| Formula | Space group | System | Theory | Result |
|---|---|---|---|---|
| Cs3K2AuAs2 | R-3m | neutral Au-on-As antisite, 32-atom cell | HSEsol+SOC | calculated electronic gap between occupied and empty levels 0.608 eV |
| hexagonal Y2Cu2Te | P-6m2, #187 | Mn-on-Cu substitution (MnCu) (site 2 of 2), Mn doping level: 25% | DFT (r2SCAN) | cell parameter a 4.131 Å; unit cell dimension c 8.014 Å; average distance from the dopant site to its 3 nearest neighbors 2.385 Å; ΔV_atom/V_atom 2.293 % |
| orthorhombic GaAsO4 (110) | C2221, #20 | 10.0 Å thick film | hybrid DFT (HSE06) | calculated Eg (direct) 4.938 eV |
| tetragonal U2N2ICl | P4mm, #99 | - | optPBE-vdW | largest local magnetic moment (spin contribution) 1.980 Bohr magnetons |
| orthorhombic La7Ni16 | Fmm2, #42 | Pd-on-Ni substitution (PdNi) (6-fold site), site fraction 1/32 | DFT (r2SCAN) | cell parameter a 10.28 Å; lattice parameter b 10.32 Å; unit cell dimension c 14.43 Å; average distance from the dopant site to its 6 nearest neighbors 2.597 Å; ΔV_atom/V_atom 0.827 % |
| monoclinic Na2ScSbSe4 | P2/m, #10 | - | hybrid DFT (HSE06) | calculated widest DOS gap near the Fermi level EF 1.764 eV; calculated electronic gap between occupied and empty levels 1.764 eV |
| NbW | Fd-3m | (111) surface, 18.5 Å film | PET-OMat-S (machine-learned potential) | surface energy σ 2.68 J/m^2 |
| CsCl-type CoSi | - | Au-on-Co substitution (AuCo), site fraction 1/16 | r²SCAN+rVV10 | N(E) within ~0.4 eV of EF 0.484 states/eV per atom; spin polarisation in the vicinity of the Fermi level -58.28 %; total magnetization of the cell 12.77 Bohr magnetons; largest local magnetic moment (spin contribution) 0.994 Bohr magnetons |